First-principles data

| formula | space group | case | functional | remark | result | expt. |
|---|---|---|---|---|---|---|
| Si-XII | - | pressurized to 2.5 GPa | DFT (PBE) | - | lowest q = 0 optical phonon frequency ν<sub>opt</sub> (minus sign if imaginary) 123.4 1/cm | - |
| Cu2ZnZrS4 | I-4 | - | revPBE | - | formation energy per atom -0.8 eV/atom | - |
| BiTe | #166 | - | PBE+D3(BJ) | - | electronic density of states near the Fermi level (within about 0.2 eV) 0.634 states/eV per atom; energy relative to the P-3m1 phase 102.0 meV per atom | - |
| NaAu<sub>2</sub> | #227 | - | DFT (PBEsol) | without LO-TO splitting | highest Γ-point phonon frequency 221 1/cm | - |
| ZrHfO<sub>4</sub> | #123 | pressurized to 10 GPa | MACE-MPA-0 (machine-learned potential) | - | lowest q = 0 optical phonon frequency ν<sub>opt</sub> (minus sign if imaginary) -163.2 1/cm | - |
| Mo<sub>4</sub>Te<sub>7</sub>S | #8 | - | DFT (PBE) | doubtful: it includes the strain energy of another functional's geometry | formation energy per atom -0.3 eV/atom | - |
| Li<sub>4</sub>SrN<sub>2</sub> | #141 | under biaxial strain of -1.5% in the (001) plane | DFT (PBEsol) | - | unit cell dimension a 3.730 Å; c 26.87 Å; crystallographic density D<sub>x</sub> 2.548 g/cm^3; average nearest-neighbor distance 2.038 Å; minimum first-shell distance around Li 1.869 Å; largest Li–ligand distance in the first coordination shell 2.202 Å | unstrained Li4SrN2 (I41/amd): a = 3.822, c = 27.042 Å |
| Ba<sub>2</sub>FeCrF<sub>9</sub> | #4 | - | PBE+U | - | volume per atom 16 Å3/atom | - |
| AcN | #186 | - | DFT (PBEsol) | - | volume per atom 24 Å3/atom | - |
| In<sub>2</sub>Ga<sub>2</sub>As<sub>3</sub>Sb | #160 | uniaxial strain ε = +0.75% along [0001] | GFN1-xTB (tight binding) | - | E<sub>strained</sub> − E<sub>unstrained</sub> 0.358 meV per atom; uniaxial tensile stress (negative in compression) 0.585 GPa | - |
| ZnSnPAs | #25 | uniaxial strain ε = +1% along [010] | rev-vdW-DF2 | - | E<sub>strained</sub> − E<sub>unstrained</sub> 0.754 meV per atom; uniaxial tensile stress (negative in compression) 0.890 GPa | - |
| K10N3I | P-6m2 | - | CHGNet 0.3.0+D3(BJ) (machine-learned potential) | - | volume per atom 35 Å3/atom | - |
| CdHg<sub>2</sub>S<sub>3</sub> | #156 | - | hybrid DFT (HSE06) | - | calculated E<sub>g</sub>^dir 0.901 eV | - |
| MnPTe<sub>3</sub> | #12 | - | DFT (PBE) | - | electronic density of states near the Fermi level (within about 0.2 eV) 0.418 states/eV per atom; largest on-site spin moment 2.630 Bohr magnetons | - |
| In2Ga2Se3Te | P3m1 | - | DFT (LDA) | - | volume per atom 27 Å3/atom | - |
| rhombohedral perovskite RbGeI<sub>3</sub> | - | - | HSE06@PBE | - | calculated E<sub>g</sub>^dir 1.237 eV | - |